| Formula | Symmetry | Case | Functional | Remark | Result |
|---|---|---|---|---|---|
| AlBP2 | No. 115 | - | HSE06 | - | calculated lowest direct band-gap energy E_dir 1.476 eV |
| Cd3Be2SSe4 | No. 160 | - | r2SCAN | - | volume per atom 23.3 A^3/atom |
| CoBr3 | C2/m | - | r2SCAN+rVV10 | without LO-TO splitting | ω_max(Γ) 303 cm-1 |
| TiPt4Al | No. 65 | +3% biaxial strain in the (001) plane, other dimensions held | r2SCAN | - | mean nearest-neighbour (NN) spacing 2.640 Å; minimum distance from Pt to its nearest neighbors 2.618 Å; largest Pt–ligand distance in the first coordination shell 3.154 Å |
| BaMgOPo | No. 186 | - | PBEsol | - | θ_D from the mean sound velocity 202.1 K |
| Ba4Ca4GaSn3 | P1 | - | PET-OMAD-S (machine-learned potential) | - | shear sound speed (polycrystalline) 1.801 km/s; θ_D from the mean sound velocity 179.1 K |
| Hg2Zn3Se4Te | No. 160 | at 2 GPa | r2SCAN | - | calculated lowest direct band-gap energy E_dir 0.222 eV |
| BeCdSn2SbAs3 | Cm | - | HSE06 | doubtful: the gap is so narrow that the bands may be crossed or inverted | calculated E_g 0.13 eV |
| Mg2GeO4 (magnesium orthogermanate) | No. 121 | - | r2SCAN | - | enthalpy of formation -2.45 eV per atom |
| MnCuPt8 | No. 83 | - | PBEsol+SOC | not the ground state | net magnetization 0.44 μ_B/atom |
| Sn3S2Se4 | No. 156 | -1% uniaxial strain along [0001] | HSE06+D3(BJ) | - | lowest Γ-point phonon frequency excluding acoustic modes (imaginary reported as negative) 26.18 cm-1 |
| Fe2Al3 | No. 164 | on the lattice of Fe2Ga3 | HSE06 | - | calculated E_g 0.00 eV |
| KScTe2 | No. 194 | - | LDA | - | volume per atom 30.0 A^3/atom |
| Ag2HSeI | No. 11 | - | PBEsol | - | enthalpy of formation -0.15 eV per atom |
| Cu4Zn2Si2SeS7 | Pm | - | HSE06 | - | crystallographic density D_x 4.132 g/cm^3; mean nearest-neighbour (NN) spacing 2.216 Å; lattice constant a 6.191 Å; b-axis length 7.384 Å; c lattice constant 6.544 Å; lattice parameter β (conventional cell) 90.28 degrees |
| Pd2HgCu3 | P4/mmm | - | PBEsol | - | lowest Γ-point phonon frequency excluding acoustic modes (imaginary reported as negative) 81.87 cm-1 |
| Ti4S3O3 | C2 | - | r2SCAN | - | net magnetization 0.20 μ_B/atom |
| Cs2TeO4 | I4/mmm | - | HSE06 | doubtful | average electron effective mass 0.70 m_e |
| Mg2CdZn3Te6 | No. 156 | - | r2SCAN | without LO-TO splitting | ω_max(Γ) 289 cm-1 |
| K6Au2SeS3 | R3 | - | PET-OMAD-S (machine-learned potential) | - | shear sound speed (polycrystalline) 1.601 km/s; θ_D from the mean sound velocity 168.5 K |
| ordered PtSe1.2Te0.8 | No. 156 | - | BEEF-vdW | - | N(E) within ~0.4 eV of E_F 0.369 states/eV per atom |
| Ba2AgAuO4 | No. 12 | +3.38% shear strain between [100] and [001] | PET-OMAD-S (machine-learned potential) | - | energy difference ΔE with respect to the unstrained lattice 2.201 meV/atom; σ_shear 1.203 GPa |
| SrScAg5 | I-4m2 | - | r2SCAN | without LO-TO splitting | ω_max(Γ) 225 cm-1 |
| HfNbSiN | R3m | - | PBEsol | - | volume per atom 14.2 A^3/atom |